DFT results

[r2SCAN] CaZnBr2 [R-3m]: mass per unit volume = 2.605 g/cm^3, ⟨d_NN⟩ = 3.157 angstrom, unit-cell edge length a = 4.207 angstrom, unit cell dimension c = 33.08 angstrom, average distance from the Zn site to its 8 nearest neighbors = 4.140 angstrom
[r2SCAN] SrRuNiSi2 [I-4m2]: mass per unit volume = 5.766 g/cm^3, ⟨d_NN⟩ = 2.512 angstrom, unit-cell edge length a = 4.018 angstrom, unit cell dimension c = 10.83 angstrom, average distance from the Ni site to its 4 nearest neighbors = 2.335 angstrom
[r2SCAN] SrYAgS3 [Cmcm]: mass per unit volume = 4.563 g/cm^3, ⟨d_NN⟩ = 2.624 angstrom, unit-cell edge length a = 4.043 angstrom, lattice constant b = 13.29 angstrom, unit cell dimension c = 10.31 angstrom, average distance from the Ag site to its 4 nearest neighbors = 2.507 angstrom
[r2SCAN] Ba2MgO2Cl2 [C2/m]: mass per unit volume = 4.194 g/cm^3, ⟨d_NN⟩ = 2.357 angstrom, unit-cell edge length a = 12.20 angstrom, lattice constant b = 4.100 angstrom, unit cell dimension c = 7.411 angstrom, lattice angle β of the conventional cell = 120.8 degrees